compound & space group & system & experimental value & method & result \\
\hline
orthorhombic Ga$_{2}$IrLa$_{5}$ & Pbam & (100) facet, film thickness 7.9 Å & - & DFT (r2SCAN) & surface energy 0.7 J/m2 \\
lime (calcium oxide) & - & - & band gap = 6.9 eV (rocksalt) & AM05 & calculated band gap 3.6 eV \\
orthorhombic RuW & Pmma & - & RuW (phase not stated): band gap = 0 eV (a metal, no gap) & MS-B86bl & calculated band gap 0.0 eV \\
cubic AlMgScY & F$\bar{4}$3m & - & - & hybrid DFT (HSE06) & calculated band gap 0.0 eV \\
orthorhombic Ba$_{2}$CaO$_{6}$Pd$_{3}$ & Fmmm & copper atom occupying a palladium lattice site (Cu$_{\mathrm{Pd}}$) (site 2 of 2), 1-in-6 replacement & - & N12 & net spin moment of the cell 1 μB; largest spin moment on one atom 0.450 μB \\
tetragonal GaRh$_{6}$V & P4/mmm & neutral vacancy on the rhodium sublattice (v$_{\mathrm{Rh}}$) (next to 8 Rh and 4 V), 32-atom simulation cell & - & r2SCAN+SOC & density of states within about 0.4 eV of the Fermi level 0.865 states/eV per atom \\
tetragonal AuY$_{3}$Zn$_{2}$ & P4/mmm & (110) facet, film thickness 10.0 Å & - & PET-OMat-S (machine-learned potential) & surface energy 0.9 J/m2 \\
orthorhombic ordered MoAs$_{0.5}$P$_{0.5}$ & Pmc2$_{1}$ & - & - & MACE-MPA-0 (machine-learned potential) & volume 15 Å³/atom \\
trigonal MoN$_{6}$Ta$_{5}$ & P31m & carbon atom occupying a nitrogen lattice site (C$_{\mathrm{N}}$) (next to 5 Ta), 1-in-18 replacement & - & PET-OMat-S (machine-learned potential) & substitution energy 1.6 eV \\
tetragonal HfSiTa & P4/nmm & (100) facet, film thickness 7.6 Å & - & r2SCAN+SOC & work function 4.2 eV \\
cubic FeGa$_{12}$Y$_{4}$ & Im$\bar{3}$m & neutral native yttrium interstitial (Y$_{\mathrm{i}}$), 34-atom simulation cell & - & DFT (r2SCAN) & largest shift of a host atom 3.012 Å \\
In3GaAl2Sb6 & P2 & Zn substituting for Al, 1 in 4 & - & MACE-MPA-0 (machine-learned potential) & substitution energy 0.2 eV \\
AlCoCuIr & - & (110)-cut slab, ca. 8 Å thick, outermost aluminum exchanged for nickel & - & hybrid DFT (HSE06) & calculated band gap 0.0 eV \\
tetragonal NV$_{8}$ & P4$_{2}$/mnm & (100) facet, film thickness 17.2 Å & - & HISS & density of states within about 0.2 eV of the Fermi level 0.653 states/eV per atom \\
Ga2Al5N7 & R3m & - & - & DFT (r2SCAN) & calculated widest gap near the Fermi level 3.505 eV; calculated gap between filled and empty levels 3.505 eV \\
orthorhombic Si$_{3}$Ti$_{2}$V & Amm2 & - & - & DFT (LDA) & density of states within about 0.2 eV of the Fermi level 0.671 states/eV per atom \\